When an extra Ru atom in silicon-rich hydrogenated amorphous silicon nitride (SiN:H) with 13% H (mean over cells' lowest sites) is calculated with r²SCAN+rVV10 on r²SCAN geometries (remark: not checked against measurements; the glass is a bond-switching model), the (2+/+) CTL above the VBM is 0.05 eV, the (+/0) CTL above the VBM is 0.25 eV and the (0/-) CTL above the VBM is 2.29 eV. When the gas-phase dissociative ionization e⁻ + TaCl4(NMe2) → TaCl3(NMe2) + Cl⁺ + 2 e⁻ is calculated with ωB97M-V//ωB97X-D3(BJ) (remark: not checked against measurements), the thermochemical threshold Eth(0 K) is 16.70 eV. When surface decomposition of SiF₃I* to SiF₂I* + F* on the Si termination of tetragonal-phase WSi₂(112) is calculated with harmonic transition-state theory on rev-vdW-DF2 (remark: this method missed its lab check on barriers), the 200 °C forward rate constant, log10(k/s⁻¹) is 3.5, the 300 °C forward rate constant, log10(k/s⁻¹) is 5.1, the 400 °C forward rate constant, log10(k/s⁻¹) is 6.2, the lg(k_rev/s⁻¹) at 300 °C, site-normalised, unit coverages is -4.9 and the log10 of the reactive sticking coefficient at 300 °C is -8.2. When the reaction (EtCp)* → cyclo[C(CHCH3)CHCHCHCH]* + H* on Al/Ir-terminated IrAl(110) is calculated with optB88-vdW//rev-vdW-DF2 (remark: the same calculation in rev-vdW-DF2 missed its lab check), the activation energy from the adsorbed reactant is 0.32 eV. When orthorhombic Pca2_1 Hf₀.₅Zr₀.₅O₂ doped with Si on 3.12% of the cation sites, with uncompensated vacancies on 3.12% of the O sites (0 GPa, Zr₁₆Hf₁₅SiO₆₂ quasirandom supercell, single configuration) is calculated with DFT (PBEsol) (remark: not checked against measurements), the unit-cell parameter a is 5.241 Å, the cell parameter b is 5.013 Å and the c-axis lattice parameter is 5.059 Å. When octafluorocyclobutane adsorbed on hydroxylated hexagonal La2O3(0001), with 10.0 OH per nm² (molecularly adsorbed at 0.83 per nm²) is calculated with HSE06-D3//r²SCAN+rVV10 (remark: not checked against measurements; one of several forms of this termination; the surface is metastable, as it has a lower form; a bond of the surface opens), the binding energy to the surface (negative if bound) is -0.45 eV. We ran r²SCAN+rVV10 on the reaction SnCl3* + F* + HCl(g) → SnCl4* + HF(g) at a top Sn atom (originally bonded to 6 F) on SnF4(001) (1.65 nm² cell) (remark: not checked against measurements; a state may be metastable) and found that its ligand-uptake reaction energy is 0.37 eV. We ran ωB97M-V//ωB97X-D3(BJ) on gaseous WOBr3 (name: tribromooxotungsten) and found that its W(5d) character of the hole left by vertical ionisation is 60 %, its Br(4p) character of the hole left by vertical ionisation is 34 % and its rms radius of the hole orbital for vertical ionization is 1.8 Å. When La on the Hf site next to a missing O atom in monoclinic HfO₂ (charge 0, spin 1/2, on the O site with 3 Hf at a mean 2.08 Å, about C1 symmetry, nucleus: O with 4 Hf at 2.15 to 2.29 Å, 2.17 Å from the atom with the most spin) is calculated with hybrid DFT (HSE06), the integrated p spin density inside the atomic PAW sphere is 0.021 electrons. When surface-bound CHCCH on silicon-terminated TaSi₂(101̄2) is calculated with r²SCAN+rVV10//rev-vdW-DF2 (remark: the same calculation in rev-vdW-DF2 missed its lab check; the surface itself rearranges), the reaction energy of formation from gaseous CH₄ and gaseous H₂ is 3.49 eV. When a single N dopant replacing a host atom 2.5 Å under the Mo(111) surface (nitrogen relaxes away from the ideal site) is calculated with BEEF-vdW on rescaled rev-vdW-DF2 geometries (remark: the same calculation in rev-vdW-DF2 missed its lab check on pure metals; metastable, as a structure with a displaced host atom lies lower), the reaction energy of N-for-Mo substitution by NH₃ gas, with 3/2 H₂(g) and solid Mo as by-products is 2.45 eV and the segregation energy relative to the equivalent site 5.2 Å below the surface (negative if this site is favored) is -0.26 eV. We ran PBEsol on r²SCAN+rVV10 geometries on aluminum substituted for hafnium at the head-to-tail 90° domain wall on the (011) plane of HfO₂ (space group Pca2_1) (b↔c twin, operation (a,c,b), charge state -1, defect at (0, 0, 0) in the nonpolar parent cell, one defect per 74 Å² of domain wall) (remark: not checked against measurements; the periodic cell distorts the wall's potential step; uncorrected for its images' field, which can attract the wall) and found that its abs(ΔE) between the two domains is 0.001 eV. We ran HSE06-D3(BJ)//r²SCAN+rVV10 on SiH4 adsorbed on bare Si0.5Ge0.5(100), with buckled dimers (p(2×2)) (1.22 nm² cell) (remark: not checked against measurements; one random arrangement of the alloy) and found that its adsorption energy for molecular (undissociated) adsorption, negative if favourable is -0.56 eV. When slip by 1/2[1-10] on (111) in ZnS (F-43m) (in the shuffle set, with 2×10²⁰ free holes per cm³) is calculated with DFT (r2SCAN) (remark: not checked against measurements), the unstable stacking fault energy γ_usf with relaxation only normal to the slip plane is 977 mJ/m², the position of the unstable stacking fault as a fraction of the slip vector (normal relaxation only) is 0.5 and the theoretical shear strength from the maximum slope of the γ-surface slip path, with relaxation only perpendicular to the slip plane is 8.60 GPa. We ran HSE06 ΔSCF on r²SCAN+rVV10 geometries on an F atom (bonded to Si; accepting an H bond from O) of intact adsorbed SiF2 on a-SiO₂ with OH coverage of 4.1 nm⁻² (areal coverage of 0.69 per square nanometer) (remark: not checked against measurements; one small patch, and a learned potential made the glass; the surface is metastable, as it has a lower form; at best metastable, as a reacted form is lower) and found that its F 1s CLS vs. Si-bonded F in gas-phase SiF₂ is -1.79 eV. We ran DFT (r2SCAN) on interstitial N in 4H-SiC (P63mc) (4H polytype, charge +1, on the C site with 4 Si at 1.88 to 1.90 Å, atom: C with 1 N at 1.33 Å and 2 Si at 1.83 Å, 1.3 Å from the defect) and found that its ground-state q_Bader(C) is -0.57 e. When an Al atom (bonded to 4 O at 1.85 to 1.92 Å; 2.0 Å from the defect's centre; 4.6 Å into the amorphous Al2O3 from the interface) at an O vacancy (charge 0; 4.5 Å into the amorphous Al2O3 from the interface) in a stack of Al2O3 on cation-terminated In0.5Ga0.5As(001) is calculated with HSE06 ΔSCF (remark: atoms' shifts narrowly missed their lab check; one small model of the interface; the alloy is an ordered stand-in; the frozen core made Al's shifts 12% off in test molecules), the change in the same atom's Al 2p binding energy on introducing the defect is -0.50 eV. We ran optB86b-vdW on a parallel bilayer of PtSe2 on HfS2 midway between AbC AbC and AbC BcA stacking (atomic planes listed from the bottom, A/B/C for anions, layers strained to share one in-plane unit cell) (remark: not checked against measurements; sensitive to the choice of valence shells) and found that its bilayer energy minus that of the AbC AbC stacking sequence is 24.48 meV per unit cell and its van der Waals gap (distance between facing atomic planes) is 3.127 Å. We ran r²SCAN on r²SCAN+rVV10 geometries on one He atom in Al₂SiO₅ glass (at the bottleneck of one simulation cell, within a ring of 2 Al, 3 Si and 5 O, centered 1.67 Å from the nearest atom of the unperturbed glass, shortest contact He···O 2.08 Å) (remark: not checked against measurements; a learned potential made the glass) and found that its permeation energy barrier ΔE_perm (top of the easiest pathway through the glass, with the free gas as zero) is 0.98 eV and its diffusion activation energy ED (maximum along the most favourable pathway through the glass, measured from the most stable site) is 0.87 eV. When Ga on the Sn site next to a missing O atom in rutile SnO₂ (P4₂/mnm) (ground-state configuration in each charge state) is calculated with hybrid DFT (HSE06) (remark: not checked against measurements), the defect relaxation volume in charge state +1 at EF = E_VBM is -3.4 Å^3, the relaxation volume of the defect with charge +1, electron chemical potential at the CBM is 5.4 Å^3, the linear strain dependence of the formation energy under in-plane biaxial tension on (001), defect charge +1, Fermi level pinned at the valence band edge is 74 meV/% and the slope of defect formation energy vs. tensile strain, uniaxial stress along [100], charge +1, Fermi level at the valence band edge is 15 meV/%. We ran ωB97M(2) with measured sublimation enthalpies and rev-vdW-DF2's formation energy of the solid on the reaction Sc(Me-amd)Cp2(g) + 3 Al(C2H5)3(g) → Al3Sc(s) + 12/5 CpH(g) + 9 C2H4(g) + 2 HCN(g) + 29/5 H2(g) (Me-amd: N,N'-dimethylacetamidinate) (remark: the same calculation in ωB97M-V missed its lab check) and found that its heat of reaction at 298 K (ΔH) is 13.28 eV. When the reaction Ir(CH3NC(CH2)NCH3)(CO)2* → Ir(CO)2* + CH3NC(CH2)NCH3* on Si-terminated IrSi(011) (axes b < a < c) is calculated with harmonic transition-state theory on r²SCAN+rVV10//rev-vdW-DF2 (remark: the same calculation in rev-vdW-DF2 missed its lab check on barriers), the 200 °C forward rate constant, log10(k/s⁻¹) is 7.0, the 300 °C forward rate constant, log10(k/s⁻¹) is 8.1, the 400 °C forward rate constant, log10(k/s⁻¹) is 8.8 and the lg(k_rev/s⁻¹) at 300 °C, site-normalised, unit coverages is 3.3. We ran r²SCAN+rVV10 on a shorted MIM capacitor with a wurtzite AlN(0001) dielectric and W(111) electrodes (8 cation planes thick, bcc W strained to fit the film, abrupt single-domain model, at the interface that the polarization points away from) (remark: not checked against measurements) and found that its surface density of contacts between the film's N and the electrode's W is 14.7 per nm², its d_min(N_film–W_electrode) is 1.97 Å, its average N–W contact length (N in the film, W in the electrode) is 2.37 Å, its surface density of contacts between the film's Al and the electrode's W is 17.3 per nm², its d_min(Al_film–W_electrode) is 2.56 Å and its average Al–W contact length (Al in the film, W in the electrode) is 3.03 Å. When an interstitially incorporated O₂ molecule in amorphous InGaZnO₄ prepared by melt quenching at 270 K/ps (at a site beside a void where it rests at charge 0 as a triplet O2 molecule, with O bonded to In at 2.60 Å, and O bonded to Zn at 2.37 Å) is calculated with DD-PBE0 (remark: a learned potential made the glass; not checked against measurements, and a related check on crystals missed; one site in one model), the effective correlation energy U_eff is 0.48 eV.